Calculated properties

| formula | case | method | remark | ¹⁷O Fermi contact term [MHz] | smallest-magnitude principal value of the ¹⁷O hyperfine tensor [MHz] | ¹⁷O hyperfine principal value (intermediate in magnitude) [MHz] | largest-magnitude principal value of the ¹⁷O hyperfine tensor [MHz] |
|---|---|---|---|---|---|---|---|
| amorphous indium gallium zinc oxide with an atomic ratio of In:Ga:Zn = 3:1:1 | O atom (neighbours Zn at 1.85 Å (which has 4 O), Zn at 1.93 Å (4 O), In at 2.12 Å (6 O); 2.59 Å from the defect) at interstitial H (charge 0; as H on metal; nearest metals Zn at 1.7 Å, In at 1.9 Å, In at 3.4 Å, In at 3.5 Å and Zn at 3.6 Å) | r2SCAN meta-GGA | a learned potential made the glass; the structure isn't a minimum in HSE06; this form is never the stable one in HSE06 | -29.2 | -8.0 | -8.2 | -71.6 |
| amorphous InGaZnO4 of low density (5.53 g/cm³) | O atom (neighbours Zn at 1.88 Å (which has 4 O), In at 2.06 Å (5 O), In at 2.13 Å (6 O); 3.4 Å from the defect) at an O vacancy (charge +1; the missing O was bonded to 2 In and 1 Ga; nearest metals Ga at 1.3 Å, In at 1.9 Å, In at 2.7 Å, Ga at 3.3 Å and Zn at 3.6 Å) | LAK on r2SCAN geometries | not checked against measurements; a learned potential made the glass; this form is never the stable one in HSE06 | -31.5 | -22.0 | -22.1 | -50.3 |
| amorphous indium gallium zinc oxide with an atomic ratio of In:Ga:Zn = 2:1:1 | O atom (neighbours Ga at 1.97 Å (which has 5 O), Zn at 1.97 Å (4 O), In at 2.07 Å (4 O), In at 2.56 Å (4 O); 2.75 Å from the defect) at an O vacancy (charge +1; the missing O was bonded to 3 In and 1 Zn; nearest metals Zn at 1.9 Å, In at 2.0 Å, In at 2.4 Å, In at 2.7 Å and Zn at 3.5 Å) | HSE06 on r2SCAN geometries | not checked against measurements; a learned potential made the glass; this form is never the stable one in HSE06 | -46.5 | -32.3 | -33.2 | -74.2 |
| indium gallium oxide (amorphous, 1 In per 2 Ga) | O atom (neighbours Ga at 1.81 Å (which has 3 O), Ga at 1.98 Å (6 O), In at 2.02 Å (6 O); 3.26 Å from the defect) at an O vacancy (charge +1; the missing O was bonded to 2 In and 1 Ga; nearest metals Ga at 1.9 Å, In at 2.1 Å, In at 2.7 Å, Ga at 3.5 Å and Ga at 3.5 Å) | r2SCAN meta-GGA | not checked against measurements; a learned potential made the glass; this form is never the stable one in HSE06 | -23.7 | -11.5 | -12.0 | -47.4 |
| amorphous indium gallium zinc oxide with an atomic ratio of In:Ga:Zn = 1:1:2 | O atom (neighbours Ga at 1.94 Å (which has 4 O), Zn at 1.94 Å (4 O), Zn at 2.03 Å (4 O); 2.32 Å from the defect) at interstitial H (charge 0; as H on metal; nearest metals Zn at 1.8 Å, Zn at 1.8 Å, Ga at 2.5 Å, Zn at 2.9 Å and Zn at 3.0 Å) | LAK on r2SCAN geometries | a learned potential made the glass; the structure isn't a minimum in HSE06; this form is never the stable one in HSE06 | -39.7 | -14.6 | -15.0 | -89.4 |
| amorphous In-Ga-Zn oxide (In:Ga:Zn = 2:3:1) | O atom (neighbours Ga at 1.84 Å (which has 5 O), Zn at 2.00 Å (5 O), In at 2.20 Å (5 O), In at 2.20 Å (6 O); 2.96 Å from the defect) at an O vacancy (charge +1; the missing O was bonded to 2 In and 2 Ga; nearest metals In at 2.0 Å, In at 2.4 Å, Ga at 2.4 Å, Ga at 2.7 Å and Zn at 3.1 Å) | r2SCAN meta-GGA | not checked against measurements; a learned potential made the glass; it may ionize in a larger cell; this form is never the stable one in HSE06 | -52.2 | -45.2 | -45.4 | -65.9 |
| amorphous indium gallium zinc oxide with an atomic ratio of In:Ga:Zn = 1:3:2 | O atom (neighbours Ga at 1.86 Å (which has 3 O), Ga at 1.88 Å (4 O), In at 2.23 Å (5 O); 3.09 Å from the defect) at an O vacancy (charge +1; the missing O was bonded to 1 In, 1 Ga and 1 Zn; nearest metals Ga at 1.7 Å, Zn at 2.0 Å, In at 2.5 Å, Ga at 3.1 Å and In at 3.4 Å) | r2SCAN meta-GGA | not checked against measurements; a learned potential made the glass; this form is never the stable one in HSE06 | -50.3 | -35.4 | -35.7 | -79.8 |
| amorphous indium gallium zinc oxide with an atomic ratio of In:Ga:Zn = 1:4:1 | O atom (neighbours Ga at 1.87 Å (which has 4 O), Zn at 1.92 Å (3 O), Ga at 2.08 Å (5 O), Zn at 2.36 Å (4 O); 3.15 Å from the defect) at an O vacancy holding one H (charge 0; as H on metal; the missing O was bonded to 2 Ga and 1 Zn; nearest metals Ga at 1.7 Å, Ga at 2.0 Å, Zn at 2.2 Å, Ga at 3.3 Å and Ga at 3.3 Å) | LAK on r2SCAN geometries | not checked against measurements; a learned potential made the glass; it may ionize in a larger cell; this form is never the stable one in HSE06 | -78.5 | -69.5 | -70.2 | -95.8 |
| amorphous indium gallium zinc oxide with an atomic ratio of In:Ga:Zn = 4:1:1 | O atom (neighbours In at 2.10 Å (which has 4 O), In at 2.12 Å (4 O), In at 2.27 Å (6 O), In at 2.36 Å (6 O); 2.73 Å from the defect) at an O vacancy (charge +1; the missing O was bonded to 4 In; nearest metals In at 1.8 Å, In at 2.1 Å, In at 2.2 Å, In at 2.6 Å and In at 3.6 Å) | HSE06 on r2SCAN geometries | not checked against measurements; a learned potential made the glass; this form is never the stable one in HSE06 | -61.5 | -48.7 | -49.0 | -86.7 |
| gallium zinc oxide (amorphous, 1 Ga per 5 Zn) | O atom (neighbours Zn at 1.91 Å (which has 4 O), Zn at 1.97 Å (4 O), Zn at 1.99 Å (4 O), Zn at 2.00 Å (4 O); 2.66 Å from the defect) at interstitial H (charge 0; as H on metal; nearest metals Zn at 1.8 Å, Zn at 1.8 Å, Zn at 2.6 Å, Zn at 2.7 Å and Zn at 3.1 Å) | HSE06 on r2SCAN geometries | a learned potential made the glass; the structure isn't a minimum in HSE06; this form is never the stable one in HSE06 | -14.2 | -1.5 | -1.7 | -39.5 |
| amorphous In-Ga-Zn oxide (In:Ga:Zn = 1:3:6) | O atom (neighbours Ga at 1.85 Å (which has 4 O), Ga at 1.86 Å (3 O), Zn at 2.07 Å (5 O); 3.06 Å from the defect) at an O vacancy (charge +1; the missing O was bonded to 2 Ga and 1 Zn; nearest metals Ga at 1.1 Å, Ga at 2.1 Å, Zn at 2.4 Å, Zn at 3.1 Å and Zn at 3.6 Å) | HSE06 on r2SCAN geometries | not checked against measurements; a learned potential made the glass; this form is never the stable one in HSE06 | -34.4 | -18.4 | -18.8 | -66.0 |
| amorphous Ga-Zn oxide (Ga:Zn = 2:1) | O atom (neighbours Ga at 1.79 Å (which has 4 O), Ga at 1.85 Å (3 O), Zn at 1.95 Å (4 O); 2.83 Å from the defect) at an O vacancy holding one H (charge 0; as H on metal; the missing O was bonded to 2 Ga and 1 Zn; nearest metals Ga at 1.8 Å, Ga at 2.1 Å, Zn at 2.4 Å, Ga at 3.6 Å and Ga at 3.6 Å) | HSE06 on r2SCAN geometries | not checked against measurements; a learned potential made the glass; it may ionize in a larger cell; this form is never the stable one in HSE06 | -70.0 | -61.6 | -61.8 | -86.5 |
| indium gallium oxide (amorphous, 1 In per 5 Ga) | O atom (neighbours Ga at 1.83 Å (which has 4 O), Ga at 1.88 Å (4 O), In at 2.09 Å (4 O); 2.98 Å from the defect) at an O vacancy (charge +1; the missing O was bonded to 1 In and 2 Ga; nearest metals Ga at 1.8 Å, In at 2.0 Å, Ga at 2.5 Å, Ga at 3.4 Å and Ga at 3.5 Å) | r2SCAN meta-GGA | not checked against measurements; a learned potential made the glass | -74.0 | -62.0 | -63.0 | -95.0 |
| amorphous Ga2O3 | O atom (neighbours Ga at 1.89 Å (which has 4 O), Ga at 2.05 Å (5 O); H at 1.005 Å; 1.01 Å from the defect) at interstitial H (charge 0; as a hydroxyl; nearest metals Ga at 2.1 Å, Ga at 2.4 Å, Ga at 2.6 Å, Ga at 2.9 Å and Ga at 3.4 Å) | HSE06 on r2SCAN geometries | not checked against measurements; a learned potential made the glass; this form is never the stable one in HSE06 | -100 | -84.0 | -84.0 | -131 |
| amorphous indium gallium zinc oxide with an atomic ratio of In:Ga:Zn = 1:2:1 | O atom (neighbours Ga at 1.84 Å (which has 3 O), Zn at 1.96 Å (4 O), In at 2.23 Å (6 O); 3.27 Å from the defect) at an O vacancy (charge +1; the missing O was bonded to 2 In and 1 Ga; nearest metals Ga at 1.9 Å, In at 2.2 Å, In at 2.3 Å, Zn at 2.9 Å and In at 3.7 Å) | r2SCAN meta-GGA | not checked against measurements; a learned potential made the glass; this form is never the stable one in HSE06 | -33.6 | -25.1 | -25.4 | -50.3 |
| indium zinc oxide (amorphous, 1 In per 5 Zn) | O atom (neighbours Zn at 1.99 Å (which has 3 O), Zn at 2.03 Å (4 O), Zn at 2.06 Å (4 O), In at 2.24 Å (6 O); 2.49 Å from the defect) with the most spin in its sphere at interstitial H (charge 0; as H on metal; nearest metals Zn at 1.7 Å, Zn at 1.7 Å, In at 2.8 Å, Zn at 3.0 Å and In at 3.0 Å) | LAK on r2SCAN geometries | a learned potential made the glass; the structure isn't a minimum in HSE06; this form is never the stable one in HSE06 | -28.0 | 0.0 | 1.0 | -86.0 |